{"compound": "HfZr2N3", "space_group": "I4/mmm", "system": "ε_biax = +2% in the (100) plane, all other strains zero", "method": "DFT (PBEsol)", "D(E) averaged from about 0.2 eV below to about 0.2 eV above EF [states/eV per atom]": 0.318, "strain energy [meV atom⁻¹]": 17.71, "average in-plane normal stress (+ tensile, − compressive) [GPa]": 11.83}